Simulation summary

orthorhombic Mg3SSe2 in Immm, +2% biaxial strain in the (001) plane by r²SCAN → softest optical mode frequency at q = 0 (negative if unstable) 100.8 cm-1, lattice thermal conductivity at room temperature, averaged over x, y and z 4.023 W m⁻¹ K⁻¹, mean κ_lat of the monoisotopic crystal at room temperature 4.064 W m⁻¹ K⁻¹
tetragonal LaZnSi3 in I-4m2 by MACE-MPA-0 (machine-learned potential) → softest optical mode frequency at q = 0 (negative if unstable) 80.48 cm-1
GeB2Se4 in I422 by PET-OMat-S (machine-learned potential) → softest optical mode frequency at q = 0 (negative if unstable) -90.57 cm-1
TaPd5 in Cmmm, +1.6% biaxial strain in the (010) plane by MACE-MPA-0 (machine-learned potential) → softest optical mode frequency at q = 0 (negative if unstable) 78.06 cm-1
monoclinic InPS2Se2 in C2 by r²SCAN → softest optical mode frequency at q = 0 (negative if unstable) 52.87 cm-1
triclinic Sr4Zn3HgAs4 in P1 by r²SCAN → softest optical mode frequency at q = 0 (negative if unstable) 40.75 cm-1
orthorhombic SiO2 in Ibam, -2.4% uniaxial strain along [100] by r²SCAN → softest optical mode frequency at q = 0 (negative if unstable) -42.42 cm-1, mean high-frequency relative permittivity 2.380, n_∞ (orientational average) 1.543 [expt.: unstrained SiO2 (amorphous): refractive index = 1.46 (glass); unstrained SiO2 (phase not stated): electronic permittivity = 2.37]
rhombohedral CaCd2ZnS4 in R3m, on the lattice of CaCd2ZnSe4 by HSE → softest optical mode frequency at q = 0 (negative if unstable) 36.78 cm-1
LiIrSe2 in R-3m, +3% biaxial strain in the (11-20) plane by GGA-PBEsol → softest optical mode frequency at q = 0 (negative if unstable) -64.26 cm-1
tetragonal Pt2Cu5Ni in I4/mmm, +2% biaxial strain in the (100) plane by r²SCAN → softest optical mode frequency at q = 0 (negative if unstable) 56.24 cm-1
rhombohedral Sc4In3N7 in R3m, -4.5% uniaxial strain along [0001] by GGA-PBEsol → softest optical mode frequency at q = 0 (negative if unstable) 73.84 cm-1, mean high-frequency relative permittivity 9.776, n_∞ (orientational average) 3.127
rhombohedral Hg3ZnS4 in R3m by GGA-PBEsol → softest optical mode frequency at q = 0 (negative if unstable) 21.80 cm-1
tetragonal NaCl2F in P4/mmm by PET-MAD-S 1.6+D3(BJ) (machine-learned potential) → softest optical mode frequency at q = 0 (negative if unstable) 62.94 cm-1
Al2SnTe in I-42d by r²SCAN → softest optical mode frequency at q = 0 (negative if unstable) 63.50 cm-1
rhombohedral InGa4P2As3 in R3m, +2.4% biaxial strain in the (0001) plane by MACE-MPA-0 (machine-learned potential) → softest optical mode frequency at q = 0 (negative if unstable) 40.23 cm-1
monoclinic VNi in P2_1/m, +0.8% uniaxial strain along [010] by HSE → softest optical mode frequency at q = 0 (negative if unstable) 122.4 cm-1
tetragonal AgTlI2 in I4/mcm, at 1 GPa by GGA-PBEsol → softest optical mode frequency at q = 0 (negative if unstable) 22.29 cm-1
rhombohedral Al5N2P3 in R3m by BEEF-vdW → softest optical mode frequency at q = 0 (negative if unstable) 78.15 cm-1
VSe in P63/mmc, -2.4% biaxial strain in the (0001) plane by r²SCAN (remark: not the ground state; doubtful) → softest optical mode frequency at q = 0 (negative if unstable) 159.3 cm-1
BiSbSTeSe in Cm, +1% biaxial strain in the (100) plane by PET-OMat-S+D3(BJ) (machine-learned potential) → softest optical mode frequency at q = 0 (negative if unstable) 43.30 cm-1
NbTaMo4 in Cmmm, +4.5% shear strain between [100] and [001] by HSE → softest optical mode frequency at q = 0 (negative if unstable) 160.0 cm-1
monoclinic Na2MgZrSe4 in P2/m, +1% biaxial strain in the (010) plane, other dimensions held by r²SCAN → softest optical mode frequency at q = 0 (negative if unstable) 59.19 cm-1
monoclinic LuBrI2 in P2_1/m by r²SCAN+D3(BJ) → softest optical mode frequency at q = 0 (negative if unstable) 30.15 cm-1
orthorhombic LiY2O3H in Immm by MACE-MPA-0 (machine-learned potential) → softest optical mode frequency at q = 0 (negative if unstable) 103.7 cm-1
Rh3Ga in P63/mmc by PET-MAD-S 1.6 (machine-learned potential) → softest optical mode frequency at q = 0 (negative if unstable) -43.70 cm-1
hexagonal SrPdAs in P6_3/mmc by HSE → softest optical mode frequency at q = 0 (negative if unstable) 60.96 cm-1
orthorhombic CrIr5 in Cmmm by HSE → softest optical mode frequency at q = 0 (negative if unstable) 117.6 cm-1
orthorhombic SrCaIr2Fe2Sn4 in C222 by GGA-PBEsol (remark: not the ground state) → softest optical mode frequency at q = 0 (negative if unstable) -39.34 cm-1
B1 YN, +3.6% shear strain between [001] and [110] by r²SCAN → softest optical mode frequency at q = 0 (negative if unstable) 190.0 cm-1
orthorhombic SnGe2 in Pnnm by r²SCAN → softest optical mode frequency at q = 0 (negative if unstable) 20.66 cm-1
1T-PtS2 in P-3m1, -1.5% biaxial strain in the (10-10) plane by rVV10 → softest optical mode frequency at q = 0 (negative if unstable) 274.6 cm-1
monoclinic ZnSeF in C2, +1.6% biaxial strain in the (001) plane by MACE-MPA-0+D3(BJ) (machine-learned potential) → softest optical mode frequency at q = 0 (negative if unstable) 76.46 cm-1